aqueous cleavage of the Si-O bond of Si(OH)2-O in the ring Si(OH)2O(Si(OH)2O)2 (a cluster model of strained SiO2) by acid hydrolysis with H3O⁺, associative attack at 1 molar etchant, with 3 more water molecules included explicitly
functional: r²SCAN-D4/SMD//B3LYP-D4
remark: this method missed its lab check; probably too high, as the hydronium must stay beside the bond
activation free energy at 25 °C (largest rise from the reactants or any earlier minimum): 86.0 kJ/mol
log10 of the per-bond transition state theory rate in s⁻¹ at 25 °C in 1 M etchant: -2.3

the aqueous cleavage of the Si-N bond of Si(NH2)3-NHSiF3 (a cluster model of silicon nitride) by water, 3 further explicit waters, in pure water, associative path
functional: ωB97M-V/SMD//B3LYP-D4
remark: this method missed its lab check; probably overstates the barrier, as another protonated group would leave first; ωB97M-V's Si-N barriers are far below those from measured etch rates
Gibbs free energy barrier at 25 °C (largest rise from the reactants or any preceding minimum, including off-path minima): 90.7 kJ/mol
log10 of the pseudo-first-order Eyring rate constant per bond in s⁻¹ at 25 °C in pure water: -3.1

the aqueous cleavage of the Si-N bond of Si(NHSiH3)F2-NHSiH3 (a cluster model of silicon nitride) by water (helped by H3PO4), 3 further explicit waters, etchant at 1 mol/L, associative path
functional: r²SCAN-D4/SMD//B3LYP-D4
remark: this method missed its lab check; ωB97M-V's Si-N barriers are far below those from measured etch rates
activation free energy at 25 °C (largest rise from the reactants or any earlier minimum): 60.4 kJ/mol
log10 of the per-bond transition state theory rate in s⁻¹ at 25 °C in 1 M etchant: 2.2

the aqueous cleavage of the Si-Si bond of SiH2(OH)-SiH2OH (a cluster model of silicon) by HF2⁻, 3 further explicit waters, etchant at 1 mol/L, an alternative to the lowest path found, associative path
functional: ωB97M-V/C-PCM//B3LYP-D4
remark: this method missed its lab check
activation free energy at 25 °C (largest rise from the reactants or any earlier minimum): 68.4 kJ/mol

Si–C bond cleavage in the SiC or SiCO cluster model Si(OH)3-CH2Si(OH)3 by OH⁻ in aqueous solution, associative attack at 1 molar etchant, with 3 more water molecules included explicitly
functional: LC-ωPBE-D3(BJ)/SMD//B3LYP-D4
remark: this method missed its lab check
activation free energy at 25 °C (largest rise from the reactants or any earlier minimum): 111.2 kJ/mol
log10 of the per-bond transition state theory rate in s⁻¹ at 25 °C in 1 M etchant: -6.7

the aqueous cleavage of the Si-O bond of SiF3-OGe(OH)3 (a cluster model of SiGe's oxide) by HF, 3 further explicit waters, etchant at 1 mol/L, an alternative to the lowest path found, associative path
functional: ωB97M-V/C-PCM//B3LYP-D4
remark: this method missed its lab check; the vibrations don't confirm a saddle
activation free energy at 25 °C (largest rise from the reactants or any earlier minimum): 42.5 kJ/mol

aqueous cleavage of the Si-O bond of Si(CH2SiH3)(OH)2-OSiH3 (a cluster model of a low-k film or a silane's monolayer) by water, associative reaction in pure water with 3 more waters included explicitly
functional: PBE0-D3(BJ)/SMD//B3LYP-D4
remark: this method missed its lab check
activation free energy at 25 °C (largest rise from the reactants or any earlier minimum): 96.1 kJ/mol
log10 of the pseudo-first-order Eyring rate constant per bond in s⁻¹ at 25 °C in pure water: -4.0

cleavage of the Si–Ge bond by NH3 in water for the Si(GeH3)(OH)2-GeH3 cluster model of SiGe, associative attack at 1 molar etchant, with 3 more water molecules included explicitly
functional: ωB97M-V/C-PCM//B3LYP-D4
remark: this method missed its lab check; ωB97M-V's barriers for Ge and SiGe are far above those from measured etch rates
activation free energy at 25 °C (largest rise from the reactants or any earlier minimum): 71.0 kJ/mol
log10 of the per-bond transition state theory rate in s⁻¹ at 25 °C in 1 M etchant: 0.3

reaction in water of the HF2⁻ anion with the silicon nitride model compound Si(OH)F2-NHSiH3 to break the Si–N bond, associative attack at 1 molar etchant, with 3 more water molecules included explicitly
functional: LC-ωPBE-D3(BJ)/SMD//B3LYP-D4
remark: this method missed its lab check; ωB97M-V's Si-N barriers are far below those from measured etch rates
activation free energy at 25 °C (largest rise from the reactants or any earlier minimum): 29.3 kJ/mol
log10 of the per-bond transition state theory rate in s⁻¹ at 25 °C in 1 M etchant: 7.7

the aqueous oxidation of the Si-Ge bond of SiH(SiH3)2-GeH3 (a cluster model of SiGe) by HO2⁻, 3 further explicit waters, etchant at 1 mol/L, multistep oxidation
functional: ωB97M-V/C-PCM//B3LYP-D4
remark: this method missed its lab check; ωB97M-V's barriers for Ge and SiGe are far above those from measured etch rates
activation free energy at 25 °C (largest rise from the reactants or any earlier minimum): 41.2 kJ/mol
log10 of the per-bond transition state theory rate in s⁻¹ at 25 °C in 1 M etchant: 5.6

nucleophilic attack by F⁻(aq) on the SiON model cluster SiF3-OSi(NH2)3 with rupture of the Si–O bond, 3 extra explicit H2O, [etchant] = 1 M, associative alternative to the lowest pathway found
functional: ωB97M-V/SMD//B3LYP-D4
remark: this method missed its lab check; rough, as a constrained structure stands in for a saddle
activation free energy at 25 °C (largest rise from the reactants or any earlier minimum): 58.5 kJ/mol

the aqueous cleavage of the As-O bond of As(OH)2-OAs(OH)2 (a cluster model of the native oxide of a III-V compound of As) by F⁻, 3 further explicit waters, etchant at 1 mol/L, associative path
functional: ωB97M-V/SMD//B3LYP-D4
remark: this method missed its lab check
activation free energy at 25 °C (largest rise from the reactants or any earlier minimum): 63.3 kJ/mol
log10 of the per-bond transition state theory rate in s⁻¹ at 25 °C in 1 M etchant: 1.7
decimal logarithm of the second-order Eyring rate coefficient per bond in dm³ mol⁻¹ s⁻¹ at 25 °C and infinite dilution: 1.7

cleavage of the In–P bond by HBr in water for the In(OH)2(H2O)-PH2 cluster model of InP, with 3 extra waters treated explicitly, 1 mol L⁻¹ preassembled etchant, metal first coordinates the incoming group
functional: LC-ωPBE-D3(BJ)/SMD//B3LYP-D4
remark: this method missed its lab check; a lower path may exist; the metal has fewer neighbors than in many solids, so may react far more easily than its film; the metal may hold too few waters; ωB97M-V's barriers on metals are below measured ones
activation free energy at 25 °C (largest rise from the reactants or any earlier minimum): 122.1 kJ/mol
common logarithm of the transition-state theory (TST) rate per bond per second with 1 molar pre-associated etchant at 25 °C: -8.6

the aqueous oxidation of the Si-Si bond of Si(OH)2-Si on an edge of a ten-atom cage cut from silicon and capped with H, as on a (100) face (a cluster model of silicon) by HO2⁻, 3 further explicit waters, etchant at 1 mol/L, multistep oxidation
functional: ωB97M-V/C-PCM//B3LYP-D4
remark: this method missed its lab check
activation free energy at 25 °C (largest rise from the reactants or any earlier minimum): 35.3 kJ/mol
log10 of the per-bond transition state theory rate in s⁻¹ at 25 °C in 1 M etchant: 6.6

the aqueous cleavage of the Si-O bond of Si(OH)2F-OSi(OH)3 (a cluster model of SiO2) by acetic acid, 3 further explicit waters, etchant at 1 mol/L, associative path
functional: r²SCAN-D4/SMD//B3LYP-D4
remark: this method missed its lab check
activation free energy at 25 °C (largest rise from the reactants or any earlier minimum): 71.4 kJ/mol
log10 of the per-bond transition state theory rate in s⁻¹ at 25 °C in 1 M etchant: 0.3

reaction Ge(SiH3)(OH)2-SiH3 + HF + HCl (aq, Ge-Si cleavage, SiGe cluster model), with 3 additional explicit waters, etchant as a preformed complex at 1 M, direct adduct-free alternative to the lowest pathway located
functional: ωB97M-V/SMD//B3LYP-D4
remark: this method missed its lab check; ωB97M-V's barriers for Ge and SiGe are far above those from measured etch rates
activation free energy at 25 °C (largest rise from the reactants or any earlier minimum): 158.7 kJ/mol